Simulation summary

We ran r²SCAN on SrAu2Al5 intermetallic (Immm) and found that its ρ(300 K) is 16.0 micro-ohm cm.
When Cu8Si (copper silicide) (I4/mmm) is calculated with r²SCAN, the ρ(300 K) is 4.9 micro-ohm cm.